Calculated properties

Within PBE, a Cu-for-Mn substitution (Cu_Mn) (site 2 of 2) in hexagonal Mn6IrPt (P-6m2, hexagonal) (doped with 8.33% copper and biaxially strained by +1% in the (0001) plane) (remark: doubtful: the cells may be in different spin or electronic states, so their differences needn't come from the stated change) is found to have a cell length c of 4.229 angstrom, an average distance from the dopant site to its 12 nearest neighbors of 2.636 angstrom and a lattice volume change on a per-atom basis of 5.274 %. Within revPBE, a (100) slab of tetragonal In5P3Bi2 (I-4m2, tetragonal) (film thickness 6.6 Å) (remark: doubtful: it includes the strain energy of another functional's geometry) is found to have a surface energy of 0.32 J/m2. AlGa3N2P2 (P3m1) was studied in PET-OMAD-S (machine-learned potential), where its compression modulus equals 109 GPa. Within PBE, a neutral In monovacancy (V_In) in trigonal ScInAlN3 (P3m1, trigonal) (24-atom supercell, elemental reference states) is found to have a defect formation enthalpy ΔHf of 3.86 eV. Within LDA, a Si-for-Al substitution (Si_Al) in trigonal InAlN2 (P3m1, trigonal) (1 out of 9) is found to have an energy of substitution of 1.55 eV. Within RPBE, a (11-20) slab of trigonal CSi3 (P3m1, trigonal) (film thickness 5.1 Å) is found to have an average DOS within approximately ±0.2 eV of the Fermi level of 0.484 states/eV per atom. monoclinic Hf3ZrSe8 (P2/m, monoclinic) was studied in PBE+D3(BJ), where its ΔHf equals -1.34 eV atom⁻¹. A neutral Sb self-interstitial (Sb_i) in orthorhombic GaAl3Sb2As2 (Amm2, orthorhombic) (32-atom supercell, elemental reference states) was studied in PET-OMat-S (machine-learned potential), where its defect formation enthalpy ΔHf equals 3.04 eV.